## gas-phase reaction Ru(tfac)3 → Ru(tfac)2 + tfac, tfac: trifluoroacetylacetonato
a collision-limit estimate on r2SCAN-D4//PBE0-D3(BJ) results
remark: not checked against measurements
upper-limit estimate of log10(k∞ / s⁻¹) at T = 200 °C: -16.1
upper-limit estimate of log10(k∞ / s⁻¹) at T = 300 °C: -9.5
upper-limit estimate of log10(k∞ / s⁻¹) at T = 400 °C: -4.9

## gas-phase reaction [Rh(CO)4]2 → 2 Rh(CO)4
a collision-limit estimate on r2SCAN-D4//PBE0-D3(BJ) results
remark: not checked against measurements; the dimer is a loose pair
upper-limit estimate of log10(k∞ / s⁻¹) at T = 200 °C: 2.1
upper-limit estimate of log10(k∞ / s⁻¹) at T = 300 °C: 5.3
upper-limit estimate of log10(k∞ / s⁻¹) at T = 400 °C: 7.5

## gas-phase reaction Ti(GeH3)(NMe2)3 → Ti(NMe2)3 + GeH3
a collision-limit estimate on ωB97M(2)//PBE0-D3(BJ) results
remark: not checked against measurements
upper-limit estimate of log10(k∞ / s⁻¹) at T = 200 °C: -9.9
upper-limit estimate of log10(k∞ / s⁻¹) at T = 300 °C: -4.9
upper-limit estimate of log10(k∞ / s⁻¹) at T = 400 °C: -1.5

## the gas-phase reaction BCl2(NEtMe) → BCl(NEtMe) + Cl
a collision-limit estimate on ωB97M-V//PBE0-D3(BJ) results
remark: not checked against measurements
upper-limit estimate of log10(k∞ / s⁻¹) at T = 200 °C: -39.1
upper-limit estimate of log10(k∞ / s⁻¹) at T = 300 °C: -29.2
upper-limit estimate of log10(k∞ / s⁻¹) at T = 400 °C: -22.3

## gas-phase reaction TeCl(OEt) → TeCl + OEt
a collision-limit estimate on ωB97M(2)//PBE0-D3(BJ) results
remark: not checked against measurements; spin-orbit coupling is treated only roughly
upper-limit estimate of log10(k∞ / s⁻¹) at T = 200 °C: -6.7
upper-limit estimate of log10(k∞ / s⁻¹) at T = 300 °C: -2.3
upper-limit estimate of log10(k∞ / s⁻¹) at T = 400 °C: 0.8

## the gas-phase reaction Zn(dmp)2 → Zn(dmp) + dmp, dmp: 3-dimethylaminopropyl
a collision-limit estimate on ωB97M(2)//PBE0-D3(BJ) results
remark: not checked against measurements
upper-limit estimate of log10(k∞ / s⁻¹) at T = 200 °C: -15.0
upper-limit estimate of log10(k∞ / s⁻¹) at T = 300 °C: -8.5
upper-limit estimate of log10(k∞ / s⁻¹) at T = 400 °C: -3.9

## the gas-phase reaction [ZnCl(OAc)]2 → 2 ZnCl(OAc)
a collision-limit estimate on CCSD(T)//PBE0-D3(BJ) results
remark: not checked against measurements
upper-limit estimate of log10(k∞ / s⁻¹) at T = 200 °C: 6.4
upper-limit estimate of log10(k∞ / s⁻¹) at T = 300 °C: 8.7
upper-limit estimate of log10(k∞ / s⁻¹) at T = 400 °C: 10.2

## gas-phase reaction BH3(PMe3) → BH3 + PMe3
a collision-limit estimate on PBE0-D3(BJ) results
remark: not checked against measurements
upper-limit estimate of log10(k∞ / s⁻¹) at T = 200 °C: -3.0
upper-limit estimate of log10(k∞ / s⁻¹) at T = 300 °C: 0.5
upper-limit estimate of log10(k∞ / s⁻¹) at T = 400 °C: 3.0

## gas-phase reaction Sn(NH2)(NMe2)3 → Sn(NH2)(NMe2)2 + NMe2
a collision-limit estimate on CCSD(T)//PBE0-D3(BJ) results
remark: not checked against measurements
upper-limit estimate of log10(k∞ / s⁻¹) at T = 200 °C: -7.0
upper-limit estimate of log10(k∞ / s⁻¹) at T = 300 °C: -2.2
upper-limit estimate of log10(k∞ / s⁻¹) at T = 400 °C: 1.1

## the gas-phase reaction Ti(NMe2)3(SH) → Ti(NMe2)3 + SH
a collision-limit estimate on r2SCAN-D4//PBE0-D3(BJ) results
remark: not checked against measurements
upper-limit estimate of log10(k∞ / s⁻¹) at T = 200 °C: -23.2
upper-limit estimate of log10(k∞ / s⁻¹) at T = 300 °C: -16.1
upper-limit estimate of log10(k∞ / s⁻¹) at T = 400 °C: -11.1

## gas-phase reaction SiMe3(NH2) → SiMe2(NH2) + Me
a collision-limit estimate on ωB97M-V//PBE0-D3(BJ) results
remark: not checked against measurements
upper-limit estimate of log10(k∞ / s⁻¹) at T = 200 °C: -24.6
upper-limit estimate of log10(k∞ / s⁻¹) at T = 300 °C: -17.1
upper-limit estimate of log10(k∞ / s⁻¹) at T = 400 °C: -11.9

## gas-phase reaction CuCl(C2H4) → CuCl + C2H4
a collision-limit estimate on ωB97M(2)//PBE0-D3(BJ) results
remark: not checked against measurements
upper-limit estimate of log10(k∞ / s⁻¹) at T = 200 °C: -2.9
upper-limit estimate of log10(k∞ / s⁻¹) at T = 300 °C: 0.6
upper-limit estimate of log10(k∞ / s⁻¹) at T = 400 °C: 3.0

## gas-phase reaction WCl5(SMe2) → WCl5 + Me2S
a collision-limit estimate on CCSD(T)//PBE0-D3(BJ) results
remark: not checked against measurements; spin-orbit coupling is treated only roughly
upper-limit estimate of log10(k∞ / s⁻¹) at T = 200 °C: 8.1
upper-limit estimate of log10(k∞ / s⁻¹) at T = 300 °C: 9.8
upper-limit estimate of log10(k∞ / s⁻¹) at T = 400 °C: 11.0

## gas-phase reaction Ir(C5Me5)(cod) → Ir(cod) + C5Me5, cod: 1,5-cyclooctadiene
a collision-limit estimate on ωB97M(2)//PBE0-D3(BJ) results
remark: not checked against measurements; far from the other functionals
upper-limit estimate of log10(k∞ / s⁻¹) at T = 200 °C: -36.0
upper-limit estimate of log10(k∞ / s⁻¹) at T = 300 °C: -25.9
upper-limit estimate of log10(k∞ / s⁻¹) at T = 400 °C: -18.9

## the gas-phase reaction SnH2Br2 → SnH2Br + Br
a collision-limit estimate on PBE0-D3(BJ) results
remark: not checked against measurements
upper-limit estimate of log10(k∞ / s⁻¹) at T = 200 °C: -18.5
upper-limit estimate of log10(k∞ / s⁻¹) at T = 300 °C: -12.3
upper-limit estimate of log10(k∞ / s⁻¹) at T = 400 °C: -8.0

## gas-phase reaction In(OtBu) → In + OtBu
a collision-limit estimate on PBE0-D3(BJ) results
remark: not checked against measurements; spin-orbit coupling is treated only roughly
upper-limit estimate of log10(k∞ / s⁻¹) at T = 200 °C: -20.0
upper-limit estimate of log10(k∞ / s⁻¹) at T = 300 °C: -13.7
upper-limit estimate of log10(k∞ / s⁻¹) at T = 400 °C: -9.2